LuH$_{2}$Cl (R$\bar{3}$m) / HSE06+D3(BJ) / computed band gap 2.4 eV
Mg2HgPb (Fm-3m), on the lattice of Mg2HgGe / r2SCAN+D3(BJ) / computed band gap 0.0 eV